Calculated properties

Al1 Ni5 in P-62m, (10-10) face, 11.2 Å slab by HSE06 => density of states within about 0.2 eV of the Fermi level 0.261 states/eV per atom, spin polarisation near the Fermi level -14.16 %, largest spin moment on one atom 0.908 μB
Rb3NaW2O8 in P-3m1, Cl substituting for O (2-fold site), 1 in 24 by r²SCAN+rVV10 => net spin moment of the cell 1 μB
Pu1 Ru2 in Fd-3m, neutral Pu vacancy, 24-atom simulation cell, Ru-rich chemical potentials by PBEsol => formation energy 3.13 eV
Bi3 Pd2 Sr2 in C2/m, (100) face, 10.6 Å slab by WC => density of states within about 0.2 eV of the Fermi level 0.276 states/eV per atom